Calculated properties

GGA-PBEsol run on Al3CuRu2 in P4/nmm, No. 129 finished: lowest optical phonon at the zone centre (negative if imaginary) = 85.97 cm⁻¹